| crystal | system | functional | remark | core-level Zr 3d5/2 binding-energy shift (relative to the substrate's own line) [eV] |
|---|---|---|---|---|
| hydroxyl-covered monoclinic ZrO₂(-111) with a bridging OH density of 4.5 × 10¹⁴ cm⁻² | surface Zr atom (bonded to 6 O, and to C of the adsorbate; 1.6 Å below the adsorbate-free surface's top heavy atom) beside intact adsorbed hexafluorobutadiene, at a coverage of 0.75/nm² | HSE06 ΔSCF on r²SCAN+rVV10 geometries | its lab check passed, but had no case like this; less sure for a transition metal in a compound | -0.47 |